Computed values

Mo₄C₃Si [Pmm2, no. 25], neutral interstitial N atom, 32-atom cell, chemical potentials of the pure elements | DFT-HSE06 (remark: doubtful: it includes the strain energy of another functional's geometry) | formation energy: 1.6 eV